Calculated properties

According to r2SCAN, an O atom (bonded to 2 In and 2 Zn; to 3 In and 2 Zn without the defect; 3.66 Å from the defect) at interstitial H (charge -1; as a hydroxyl; nearest metals Ga at 2.4 Å, Ga at 2.6 Å, Zn at 2.6 Å, In at 2.7 Å and In at 2.8 Å) in amorphous In-Ga-Zn oxide (In:Ga:Zn = 5:1:3) (remark: such values missed their lab check; a learned potential made the glass; it may ionize in a larger cell; metals trap two of the electrons, and in HSE06 such forms are almost never as stable as charge +1; includes a lasting rearrangement of the glass; the sign means little, as η is near 1) has a ¹⁷O C_Q of 1.88 MHz and a η_Q of 0.96. According to r2SCAN, diffusion of the Si vacancy along the (113) twin boundary in C54 TiSi2 (with a the shortest axis and c the longest) (remark: not checked against measurements) has a defect segregation energy, E_seg, from the TiSi2 bulk to the boundary (negative for attraction) of -1.80 eV. At the HSE06 level, O_ad on free-standing ML 2H-WSe2 at 2% tensile biaxial strain (remark: the same atoms are lower as another defect; not checked against measurements) shows a binding energy of the free neutral atom to the sheet (positive if bound) of 2.10 eV. At the r2SCAN-D4/SMD//B3LYP-D4 level, Al silicate Al-O bond cleavage by H3PO4 (Al(OH)2(H2O)-OSi(OH)3 cluster, water as solvent) (3 further explicit waters, etchant at 1 mol/L, a path on which the metal first binds the new group) (remark: this method missed its lab check; the metal has fewer neighbors than in many solids, so may react far more easily than its film; the metal may hold too few waters; ωB97M-V's barriers on metals are below measured ones; forms with a further bridge, which can be much lower, were left out) shows an activation free energy at 25 °C (largest rise from the reactants or any earlier minimum) of 34.1 kJ mol⁻¹ and a log10 of the reaction rate per bond in 1/s from the Eyring equation at 25 °C with 1 M etchant of 6.8. According to r2SCAN+rVV10//rev-vdW-DF2, the reaction W((CH3)3CN)* → W(CH3C(CH2)(CH3)N)* + H* on W(110) (remark: this method puts whole depositions too far uphill; a bond is so stretched that an adsorbate may be little more than its pieces; a ligand is bound by another atom than usual) has an energy of reaction with all species adsorbed separately of -0.30 eV. At the ωB97M-V//r2SCAN+rVV10 level, tricarbonyl(trimethylenemethane)ruthenium adsorbed on a full inhibitor layer of bis(dimethylamino)dimethylsilane (bound by SiMe2(NMe2)2 + H* → SiC4H12N* + C2H7N; 2.0 per nm²), less one molecule per cell, on β-Si3N4(0001) surface terminated with 6.0 OH nm⁻² and 6.0 NH nm⁻² (1.50 nm² cell) (remark: not checked against measurements; the slab has a lower form) shows an adsorption energy of the intact molecule, negative when bound of -0.77 eV. According to ωB97M-V/SMD//B3LYP-D4 with no outer waters, the aqueous conversion of [Zn(SO3)(H2O)5] (octahedral, singlet, ligand bound by 1 O) to [Zn(SO3)(H2O)4] (octahedral, singlet, ligand bound by 2 O) (balanced by liquid water; ligand, in any protonation state: sulfite) (remark: not checked against measurements) has a standard free energy change ΔG° at 25 °C of -2.0 kJ mol⁻¹. According to transition-state theory on rev-vdW-DF2//r2SCAN+rVV10, the etch step (*Si)3SiCl + HF(g) → (*Si)3SiF + HCl(g) (HF replacing Cl) on Cl-terminated Si(111) (one Cl per surface Si atom) (1.15 nm² cell) (remark: r2SCAN+rVV10 missed its lab check on barriers; a higher saddle may lie on the way) has a base-10 logarithm of the reaction rate in s⁻¹ per unoccupied site, starting from the gaseous reactant at 1 Torr and 25 °C of -16.2, a base-10 logarithm of the reaction rate in s⁻¹ per unoccupied site, starting from the gaseous reactant at 1 Torr and 250 °C of -8.1, a base-10 logarithm of the reaction rate in s⁻¹ per unoccupied site, starting from the gaseous reactant at 1 Torr and 600 °C of -3.6 and a log10 of the forward rate constant (s⁻¹) at 25 °C, starting from the adsorbed reactant of -9.7.